DFT results

[r2SCAN on HSE06 geometries] alpha-Al₂O₃ (R-3c), Si substituting for Al complexed with a missing O atom, charge 0, spin 1/2, about C1 symmetry, nucleus: O with 1 Si at 1.81 Å and 3 Al at 1.88 to 1.98 Å, 1.81 Å from the atom with the most spin (remark: this charge is never the stable one): quadrupole coupling eQVzz/h of ¹⁷O = -2.72 MHz, net spin on the atom (in its Voronoi cell) = 0.034 electrons
[r2SCAN+rVV10] bare Si(100), with buckled dimers (p(2×2)), C atom (bonded to H, 2 C and Hf; one of 5 alike) of intact adsorbed HfCp(NMe2)3, coverage 0.85 per nm² (remark: partly dissociated, with a bond stretched by over 18%): bond length C-H = 1.08 Å, bond length C-C = 1.41 Å, bond length C-Hf = 2.57 Å, height above the adsorbate-free surface's top heavy atom = 4.2 Å
[PBEsol on r2SCAN+rVV10 geometries] TiN(111), with a full layer of F in the places of the next N (remark: an idealized termination): work function = 4.43 eV
[PBEsol on HSE06 geometries] monoclinic HfO₂ (P2₁/c), Cr substituting for Hf, charge +2, spin 1, about C1 symmetry, nucleus: Cr with 6 O at 1.65 to 2.18 Å, part of the defect and with the most spin (remark: not checked against measurements; a lower, rearranged state exists; not a gapped ground state in this method; the sign means little, as η is near 1): quadrupole coupling eQVzz/h of ⁵³Cr = 11.3 MHz
[r²SCAN] Cu atom dissolved interstitially in amorphous SnO₂, charge +1, mean over cells (remark: not checked against measurements; a learned potential made the glass; charge or spin leaves the guest in some cells; an electronic state is unsure; may be too low, as a lower state was found): barrier to migrate 10 Å from its lowest site = 2.38 eV
[r2SCAN-D4//ωB97X-D3(BJ)] gaseous SiCpH3, name: (cyclopentadienyl)silane (remark: not checked against measurements; the ion is at best metastable): adiabatic electron affinity = -0.34 eV, anion vertical detachment energy = 1.55 eV
[DD-PBE0 on HSE06 geometries] ZnO, Ag substituting for Zn, charge 0, spin 1/2, about C3v symmetry, nucleus: Zn with 4 O at 1.96 to 2.00 Å, 3.26 Å from the atom with the most spin, mean of 3 alike: quadrupole coupling eQVzz/h of ⁶⁷Zn = 8.60 MHz, net spin on the atom (in its Voronoi cell) = 0.002 electrons
[r2SCAN+rVV10] α-cristobalite SiO₂(101) surface with 4.9 NH₂ groups per nm², reaction N-H* + HfCl4 → N-HfCl3* + HCl, 1.63 nm² cell (remark: the slab has a lower form; the surface is metastable, as it has a lower form): Hf-N distance at the transition state (a bond that the reaction forms) = 2.20 Å, N-H distance at the transition state (a bond that the reaction breaks) = 1.41 Å, Hf-Cl distance at the transition state (a bond that the reaction breaks) = 3.99 Å, lower bound on the transition state's imaginary frequency = 396 cm-1, zero-point correction to the transition-state energy (relative to the separated reactants) = -0.05 eV
[r2SCAN+rVV10] Cu₂O(100) slab with 5.6 bridge-bonded OH per nm² (native Cu oxide model), reaction RuO4 → RuO3* + O*, 1.43 nm² cell (remark: this method missed its lab check on barriers; a lower path may exist; a spin crossing wasn't calculated; a structure isn't fully relaxed; its electronic state is in doubt): transition-state energy (relative to the separated reactants) = -1.21 eV
[B2GP-PLYP-D3(BJ)//ωB97X-D3(BJ)] gas-phase dissociative electron attachment e⁻ + Ru(CO)(CNMe) → Ru(CNMe)⁻ + CO, CNMe: methyl isocyanide (remark: not checked against measurements; a ground state's spin is unsure; spin-contaminated): thermochemical threshold energy at 0 K = 1.65 eV
[scalar-relativistic LDA] isolated neutral S–La atom pair, lowest electronic state found, relative to the separate atoms (remark: not checked against measurements): interaction energy (2 Å apart) = -5.515 eV, interaction energy (2.2 Å apart) = -7.000 eV
[PBEsol] Σ7 (41-50) twin boundary in WC-type MoP (remark: not checked against measurements): work of separation = 4.25 J/m²
[LAK + Boltzmann transport with a constant mean free path] WAl₁₂ (Im-3), r2SCAN structure (remark: not checked against measurements): transverse orbital magnetoresistance Δρ/ρ (averaged over three axes, with field times mean free path at 100 T nm) = 4.3 %, transverse orbital magnetoresistance Δρ/ρ (averaged over three axes, with field times mean free path at 1000 T nm) = 100 %, longitudinal orbital magnetoresistance Δρ/ρ (averaged over three axes, with field times mean free path at 100 T nm) = 2.5 %, longitudinal orbital magnetoresistance Δρ/ρ (averaged over three axes, with field times mean free path at 1000 T nm) = 44 %
[HISS] an O vacancy in amorphous In-Ga oxide (In:Ga = 2:1), 180-atom sample no. 5, Fermi level at the conduction band minimum, against ½O2 (remark: a learned potential made the glass; not checked against measurements): formation energy at the most stable site (charge 0) = 2.47 eV
[r2SCAN-D4//ωB97X-D3(BJ)] gas-phase AlClI fragmenting into AlCl and atomic iodine (remark: not checked against measurements): bond dissociation energy at 0 K = 1.91 eV
[r2SCAN+rVV10] Er-doped monoclinic ZrO₂ (P21/c) with Er on 18.8% of cation sites and charge-compensating vacancies on 4.69% of O sites, stress-free, one quasi-random Zr26Er6O61 cell: effective coordination number of Er = 6.6, mean bond length of Er = 2.269 Å, effective coordination number of Zr = 6.4, mean bond length of Zr = 2.131 Å, effective coordination number of O = 3.4, mean bond length of O = 2.150 Å